Simulation summary

With r²SCAN, we obtain for Ir4CuAl5 in P4/mmm, No. 123 an iridium 5d occupation number per atom of 8.2, a mean energy of the filled iridium 5d states measured from the Fermi level of -4.09 eV, a copper 3d occupation number per atom of 9.7, a mean energy of the filled copper 3d states measured from the Fermi level of -4.30 eV, an aluminum 3p occupation number per atom of 2.2 and a mean energy of the filled aluminum 3p states measured from the Fermi level of -5.46 eV.
With r2SCAN+rVV10, we obtain for Tl2AcBiS4 in P2/m, No. 10 an actinium 6d occupation number per atom of 1.8, an actinium 5f occupation number per atom of 0.5, a band center ε_5f − E_VBM of occupied Ac states of -3.24 eV, a sulfur 3p occupation number per atom of 4.6 and a band center ε_3p − E_VBM of occupied S states of -2.19 eV.
Calculations on PdAu8Al2 in C2/m with r²SCAN yield a palladium 4d occupation number per atom of 9.5, a mean energy of the filled palladium 4d states measured from the Fermi level of -2.16 eV, a gold 5d occupation number per atom of 9.7, a mean energy of the filled gold 5d states measured from the Fermi level of -4.87 eV, an aluminum 3p occupation number per atom of 2.5 and a mean energy of the filled aluminum 3p states measured from the Fermi level of -4.81 eV.
With r²SCAN, we obtain for Sr3Cu2Ga2 in Pbcm, No. 57 a copper 3d occupation number per atom of 9.8, a mean energy of the filled copper 3d states measured from the Fermi level of -3.07 eV, a gallium 4s occupation number per atom of 1.6, a mean energy of the filled gallium 4s states measured from the Fermi level of -6.04 eV, a gallium 4p occupation number per atom of 3.2 and a mean energy of the filled gallium 4p states measured from the Fermi level of -1.57 eV.